Simulation summary

hydroxylated monoclinic HfO2(-111), with 2.3 terminal OH and 2.3 bridging OH per nm², then modified (added HCl: 0.8 per nm²), recoil ejection of Cl from the surface, kick along the outward normal to the Cl atom, which has 1 Cl-Hf bond to the surface and is outermost, 1.31 nm² cell at 0 K, one trajectory after a recoil of 6.114 eV by r2SCAN molecular dynamics → kinetic energy of the Cl along the normal (at 10.3 fs) 5.42 eV, kinetic energy of the Cl along the normal (at 19.3 fs) 4.65 eV, kinetic energy of the Cl along the normal (at 29.8 fs) 3.97 eV, kinetic energy of the Cl along the normal (at 40.3 fs) 3.48 eV, kinetic energy of the Cl along the normal (at 52.3 fs) 3.07 eV